Calculated properties

Within DD-r2SCANH with spin-orbit coupling, AcAlF6 (actinium aluminum fluoride) [No. 166] is found to have a smallest vertical gap relative to the band gap Eg, both from DD-r2SCANH of 0.00 eV. LiTiF4 (lithium titanium fluoride) [No. 88] was studied in r2SCAN+U, where its ρ equals 3.64 g/cm³ and its energy relative to competing phases equals 20 meV atom⁻¹. NiCoMn2O6 (nickel cobalt manganese oxide) [No. 146] was studied in r2SCAN+U, where its incompressibility equals 200 GPa. Experiment gives CuO (tenorite, C2/c) a formation enthalpy of -157.3 kJ/mol, or -0.8152 eV/atom (298 K). copper(II) oxide (CuO) [No. 181] was studied in DFT-r2SCAN, where its formation enthalpy equals -0.68 eV atom⁻¹. AlCrO3 (aluminum chromium oxide) [No. 155] (double counting: following, kelvin: 600) was studied in PBEsol+DMFT at 600 K, paramagnetic, where its DMFT band gap in the paramagnetic phase equals 3.1 eV, its largest screened local moment along one axis from paramagnetic DMFT equals 2.9 μB and its largest DMFT instantaneous local moment m_inst along the spin quantisation axis equals 3.07 μB. Within r2SCAN+rVV10, Sn2C8(P2O7) [No. 147] is found to have a formation enthalpy of -1.16 eV atom⁻¹. MnNbCl6 (manganese niobium chloride) [No. 146] was studied in r2SCAN+U+rVV10, where its V/N equals 24.9 A^3/atom. Within DFT-PBEsol, K2Cu2Cd(CN)6 [C2/m] is found to have a formation enthalpy of 0.21 eV atom⁻¹.